At the rev-vdW-DF2 level, C₂H₅* → C₂H₄* + H* on Al/Cu-terminated θ-CuAl₂(101) shows a d(C–H) at the transition state for the bond being cleaved of 1.70 angstrom, a ν_imag of the transition state (magnitude, slab frozen) of 677 cm-1, a net Bader charge of the adsorbate at the transition state of -0.75 e and a zero-point energy correction to the forward activation energy of -0.15 eV.
According to rev-vdW-DF2, CH₃CH₂CH₂C* dissociating to CH₃CH₂CHC* + H* on Al/Cu-terminated η2-CuAl(001) (b < c < a) has a d(C–H) at the transition state for the bond being cleaved of 1.80 angstrom, a ν_imag of the transition state (magnitude, slab frozen) of 657 cm-1, a net Bader charge of the adsorbate at the transition state of -1.88 e and a zero-point energy correction to the forward activation energy of -0.16 eV.
At the rev-vdW-DF2 level, the reaction Mo((CH3)3CN)2(N(CH3)2)2* → Mo(CH3C(CH2)(CH3)N)((CH3)3CN)(N(CH3)2)2* + H* on Mo(321) precovered with 9.0 NH per nm² (1.67 nm² cell) (remark: the barrier may be far too high, as the path may not begin at the reactant's lowest pose; the search may have missed a lower arrangement of the layer) shows a d(C–H) at the transition state for the bond being cleaved of 1.54 angstrom, a ν_imag of the transition state (magnitude, slab frozen) of 1114 cm-1, a net Bader charge of the adsorbate at the transition state of -0.39 e and a zero-point energy correction to the forward activation energy of -0.27 eV.
According to rev-vdW-DF2, the elementary step cyclo[CH₂CH₂CHCHCH]* → CpH* + H* over Rh(100) has a d(C–H) at the transition state for the bond being cleaved of 1.40 angstrom, a ν_imag of the transition state (magnitude, slab frozen) of 590 cm-1, a net Bader charge of the adsorbate at the transition state of -0.13 e and a zero-point energy correction to the forward activation energy of -0.13 eV.